{"compound": "1L Ga2SeTe2 (α-In2Se3 prototype, bottom→top Te-Ga-Se-Ga-Te)", "system": "relaxation started from the polar configuration with the tetrahedral metal site below the octahedral one", "method": "r2SCAN+rVV10", "remark": "not checked against measurements; the polar form has no barrier to reversal; another form is lower than the polar one", "thickness between the outermost atomic planes [Å]": 6.53, "z_X,mid − (z_M1 + z_M2)/2 [Å]": 0.390, "OOP 2D polarization (positive when pointing up) [pC/m]": -8.37, "out-of-plane electrostatic potential difference Δφ, vacuum above minus below [V]": -0.946}
{"compound": "ML TaOF2 (structure type: NbOI2)", "system": "optimized after seeding polar displacements", "method": "r2SCAN+rVV10", "remark": "not checked against measurements; it has no polar well; another form is lower than the polar one", "thickness between the outermost atomic planes [Å]": 3.19}